Calculated properties

r2SCAN meta-GGA gives cubic Tl2PtF6 (Fm-3m, #225) a net magnetization of 0.00 Bohr magnetons per atom.
r2SCAN+U predicts that orthorhombic Li3Mn2(PO4)3 (Pna2_1, #33) has a calculated density of 3.07 g/cm^3 and a signed distance to the hull of all other phases (positive above) of 28 meV per atom.
r2SCAN+rVV10 predicts that orthorhombic Cs2TiS3 (Cmcm, #63) has a reaction energy for loss of solid sulfur of 2.26 eV per S atom and a weight loss as sulfur in the first decomposition step of 3.9 %.
r2SCAN+rVV10 fit to orders, Monte Carlo gives rhombohedral CsOsCl6 (R-3, #148) (transition: Néel) a Néel point from a spin-model fit to magnetic orders of 87 K.
HSE06 hybrid DFT predicts that orthorhombic LiAgMg2F6 (Immm, #71) has a calculated band gap E_g of 4.67 eV.
r2SCAN meta-GGA predicts that orthorhombic Mn4Cu2CdP4 (Pmm2, #25) has a maximum atomic magnetic moment μ_max of 3.79 μ_B, a saturation magnetization of 0.00 T, an abs((N_↑ − N_↓)/(N_↑ + N_↓)) at E_F of 94 % and an E(lowest non-FM order) − E(FM) of -415 meV per magnetic atom.
HSE06 hybrid DFT gives rhombohedral lithium vanadium disulfide (R-3m, #166) a calculated direct gap E_g^dir of 1.64 eV.
r2SCAN meta-GGA predicts that Sr2Fe3O3S2 (Pbam) has a current spin polarization P (maximized over direction) of 0.0 %, a maximum altermagnetic splitting ΔE_max of 0.00 eV, an average altermagnetic (AM) splitting of opposite-spin bands of 0.000 eV and a stabilization energy of the best altermagnetic state over the best non-altermagnetic state of -49.5 meV per magnetic atom.